{"formula": "Pb2CaI6", "sg": "P3m1", "case": "+1.5% (0001) biaxial strain, out-of-plane dimension fixed", "xc": "DFT (LDA)", "hole eff. mass (directional harmonic avg.) [mₑ]": 0.796, "E_strain [meV per atom]": 2.024, "mean biaxial stress (tension positive) [GPa]": 0.562}
{"formula": "Y2MgP2Br2", "sg": "R3m", "xc": "AM05", "hole eff. mass (directional harmonic avg.) [mₑ]": 1.662}
{"formula": "brookite titania", "sg": "Pbca", "case": "uniaxial [010] strain of -3%", "measured": "unstrained TiO2 (anatase, I41/amd): hole mass = 0.8 m_e", "xc": "DFT-PBE", "hole eff. mass (directional harmonic avg.) [mₑ]": 1.587, "E_strain [meV per atom]": 5.526, "axial stress under uniaxial loading (tensile positive) [GPa]": -5.095}
{"formula": "CsRbSiBrI5", "sg": "Imm2", "case": "+0.8% biaxial strain in the (001) plane", "xc": "GLLB-SC", "remark": "doubtful", "hole eff. mass (directional harmonic avg.) [mₑ]": 0.968}
{"formula": "KLaHfTiO6", "sg": "Pmm2", "case": "+1.2% biaxial strain parallel to (100)", "xc": "DFT-PBEsol", "remark": "doubtful", "hole eff. mass (directional harmonic avg.) [mₑ]": 1.721}
{"formula": "In2GaAlO6", "sg": "R3", "xc": "DFT-PBEsol", "remark": "doubtful", "hole eff. mass (directional harmonic avg.) [mₑ]": 1.592}
{"formula": "Sn3S2Se", "sg": "C2/m", "case": "uniaxial [001] strain of +1%", "xc": "rev-vdW-DF2", "remark": "doubtful: the gap is so narrow that the bands may be inverted", "hole eff. mass (directional harmonic avg.) [mₑ]": 0.113}
{"formula": "ScGaO3", "sg": "R3c", "xc": "vdW-DF-C09", "hole eff. mass (directional harmonic avg.) [mₑ]": 1.957}
{"formula": "Na2H8AsPO10", "sg": "Pm", "case": "P = 6 GPa", "xc": "DFT-PBEsol", "hole eff. mass (directional harmonic avg.) [mₑ]": 3.379}
{"formula": "Hf2ZrSnO8", "sg": "P1", "xc": "DFT-r2SCAN", "remark": "doubtful", "hole eff. mass (directional harmonic avg.) [mₑ]": 2.642}
{"formula": "CdHg5Te6", "sg": "C2", "xc": "GLLB-SC", "hole eff. mass (directional harmonic avg.) [mₑ]": 0.629}
{"formula": "ordered Sc0.625Al0.375N", "sg": "P3m1", "xc": "DFT-PBE", "hole eff. mass (directional harmonic avg.) [mₑ]": 6.748}